With DFT-LDA, we obtain for Rh₈Ag (No. 139) a N(E) within ~0.2 eV of EF of 1.507 states/eV per atom.
Calculations on ordered TiSe₁.₂Te₀.₈ (No. 164) with r²SCAN+rVV10 yield a calculated VBM–CBM gap of 0.00 eV.